Crystal & Symmetry & measured & Method & Result \\
\hline
CdCN$_2$ & I-42d & - & r2SCAN+rVV10 & ρ$_{calc}$ 3.94 g/cm3; decomposition energy ΔE$_d$ (compound minus competing phases) 82 meV/atom; cohesive energy per atom 4.62 eV atom⁻¹ \\
Ni$_4$InSb & P-6m2 & - & r²SCAN & ρ$_{calc}$ 9.60 g/cm3; decomposition energy ΔE$_d$ (compound minus competing phases) 105 meV/atom; cohesive energy per atom 3.99 eV atom⁻¹; total DOS at the Fermi energy 0.63 per eV per atom \\
LaGe & Cmcm & - & r²SCAN & ρ$_{calc}$ 6.52 g/cm3; decomposition energy ΔE$_d$ (compound minus competing phases) -11 meV/atom; cohesive energy per atom 4.85 eV atom⁻¹; total DOS at the Fermi energy 0.63 per eV per atom \\
ZrReSi & P-62m & - & r²SCAN & ρ$_{calc}$ 10.56 g/cm3; cohesive energy per atom 6.80 eV atom⁻¹; total DOS at the Fermi energy 0.24 per eV per atom \\
Rh$_7$Sn & Fm-3m & - & r²SCAN & ρ$_{calc}$ 12.11 g/cm3; decomposition energy ΔE$_d$ (compound minus competing phases) 8 meV/atom; cohesive energy per atom 5.30 eV atom⁻¹; total DOS at the Fermi energy 0.91 per eV per atom \\
Li4Hf3S8 & R-3m & - & r2SCAN+rVV10 & ρ$_{calc}$ 4.60 g/cm3; decomposition energy ΔE$_d$ (compound minus competing phases) 42 meV/atom; cohesive energy per atom 5.14 eV atom⁻¹ \\
TaW4Mo4 & I4/mmm & - & r²SCAN & ρ$_{calc}$ 15.01 g/cm3; decomposition energy ΔE$_d$ (compound minus competing phases) 3 meV/atom; cohesive energy per atom 7.00 eV atom⁻¹; total DOS at the Fermi energy 0.40 per eV per atom \\
BaSe$_3$ & P-42$_1$m & density 5.52 g/cm³ (BaS3 type, X-ray powder diffraction) & r2SCAN+rVV10 & ρ$_{calc}$ 5.49 g/cm3; decomposition energy ΔE$_d$ (compound minus competing phases) -41 meV/atom; cohesive energy per atom 3.84 eV atom⁻¹ \\
Sc$_6$SiS$_5$ & C2/m & - & r2SCAN+rVV10 & ρ$_{calc}$ 3.51 g/cm3; decomposition energy ΔE$_d$ (compound minus competing phases) 3 meV/atom; cohesive energy per atom 5.73 eV atom⁻¹; total DOS at the Fermi energy 0.41 per eV per atom \\
Zn2SnSiN4 & Pc & - & r²SCAN & ρ$_{calc}$ 5.88 g/cm3; decomposition energy ΔE$_d$ (compound minus competing phases) 12 meV/atom; cohesive energy per atom 4.27 eV atom⁻¹ \\
YMgGe & P-62m & - & LDA & ρ$_{calc}$ 4.95 g/cm3; decomposition energy ΔE$_d$ (compound minus competing phases) 74 meV/atom; total DOS at the Fermi energy 1.00 per eV per atom \\
BaAg$_9$Zn$_2$ & I4$_1$/amd & - & r²SCAN & ρ$_{calc}$ 8.79 g/cm3; decomposition energy ΔE$_d$ (compound minus competing phases) 9 meV/atom; cohesive energy per atom 2.67 eV atom⁻¹; total DOS at the Fermi energy 0.28 per eV per atom \\
Zr$_7$O$_{11}$N$_2$ & P1 & - & r²SCAN & ρ$_{calc}$ 5.96 g/cm3; decomposition energy ΔE$_d$ (compound minus competing phases) 36 meV/atom; cohesive energy per atom 7.40 eV atom⁻¹ \\
CaGeF6 & Fm-3m & - & r2SCAN+rVV10 & ρ$_{calc}$ 2.88 g/cm3; decomposition energy ΔE$_d$ (compound minus competing phases) 20 meV/atom; cohesive energy per atom 4.76 eV atom⁻¹ \\
Ba$_2$PtAu & Amm2 & - & r²SCAN & ρ$_{calc}$ 8.78 g/cm3; decomposition energy ΔE$_d$ (compound minus competing phases) 14 meV/atom; cohesive energy per atom 4.12 eV atom⁻¹; total DOS at the Fermi energy 0.54 per eV per atom \\
NiGe & P2$_1$3 & - & r²SCAN & ρ$_{calc}$ 8.56 g/cm3; cohesive energy per atom 4.33 eV atom⁻¹; total DOS at the Fermi energy 0.244 per eV per atom \\